crystal & symmetry & functional & incompressibility [GPa] \\
\hline
MgSnN2 & R3m & PBEsol & 122 \\